DFT results

Task: estimate the PBEsol ΔSCF on HSE06 geometries result for a Si atom (bonded to 4 Si at 2.31 to 2.41 Å; 0.9 Å into the Si from the interface) in a stack of (110) silicon with a nitrided SiO₂ dielectric (remark: atoms' shifts narrowly missed their lab check; one small model of the interface; the frozen core made Si's shifts 12% too large in test molecules).
Answer: Si 2p binding energy shift relative to the average inside the Si layer -0.18 eV, initial-state component of the Si 2p chemical shift from the mean peak position inside the silicon -0.33 eV and total minus initial-state Si 2p core-level shift (both relative to the mean line inside the Si) 0.15 eV